Simulation summary

rhombohedral molybdenum disulfide, Mg_Mo
functional: r²SCAN+rVV10 with HSE06 band edges
remark: a lower state may be missing
lowest stable charge: -2 e

sapphire (alumina), F_i
functional: DD-RSH-CAM
remark: a lower state may be missing; this method missed its lab check
lowest stable charge: -1 e